Q: What does r2SCAN+rVV10 give for non-crystalline Al₀.₄₄Hf₀.₂₄Sc₀.₂₁Y₀.₁₁O₀.₉₉N₀.₄₂ (remark: a learned potential made the glass)?
A: The density (d) is 5.349 g/cm³, the tensile modulus is 139 GPa, the average cation CN is 5.15, the mean bond length is 2.047 angstrom and the formation energy per atom is -2.89 eV/atom.